RPBE ΔSCF on r²SCAN+rVV10 geometries gives a surface Ru atom (bonded to 9 Ru, and to F of the adsorbate; level with the adsorbate-free surface's top heavy atom; one of 3 alike) beside intact adsorbed TaF5 on Ru(0001) (clean surface) (at a coverage of 0.99/nm²) (remark: its lab check passed, but had no case like this) an E<sub>B</sub>(Ru 3d5/2) (E<sub>F</sub> = 0, calibrated to one experimental line) of 279.80 eV and a binding energy offset of the ruthenium 3d5/2 photoemission peak from the substrate's own peak of -0.20 eV.